r2SCAN+rVV10 run on CsAgThS3 (Cmcm), (130) surface finished: surface energy = 0.6 J/m²
r2SCAN run on pyrochlore Cd2Ru2O7 (111) surface (remark: may be polar) finished: surface energy = 1.2 J/m²
r2SCAN run on Hg2CdTe2Se (100) surface (Cmc21) finished: surface energy = 0.1 J/m²
r2SCAN run on Li3Ba2NbN4 (C2/c), (11-1) surface (remark: perhaps lowered by a distortion) finished: surface energy = 0.8 J/m²
r2SCAN run on La5Sn2Bi2 (100) surface (Cmce) finished: surface energy = 0.6 J/m²
r2SCAN+rVV10 run on Ti4GaC2 (Cmcm), (130) surface finished: surface energy = 2.2 J/m²
r2SCAN run on tetragonal Nb3Si (100) surface finished: surface energy = 2.6 J/m²
r2SCAN run on Cr5B3 (105) surface (I4/mcm), without spin polarization finished: surface energy = 3.9 J/m²